Calculated properties

crystal, symmetry, method, remark, result
Sr3STe2, C2/m, r2SCAN meta-GGA, -, calculated VBM–CBM gap 2.09 eV
rhombohedral TiTa₄, "R3̄m, No. 166", MACE-MPA-0 (machine-learned potential), -, K_0 167 GPa
trigonal Zn₄S₂SeTe, "P3m1, No. 156", BEEF-vdW, -, G_VRH 25.82 GPa; Young's modulus E in the Hill approximation 66.70 GPa; elastic stiffness coefficient c11 89.44 GPa; elastic stiffness coefficient c12 38.54 GPa; elastic stiffness coefficient c13 29.13 GPa
rhombohedral AlB₃N₃P, "R3m, No. 160", LAK, doubtful: it includes the strain energy of another functional's geometry, ΔH_f -0.67 eV per atom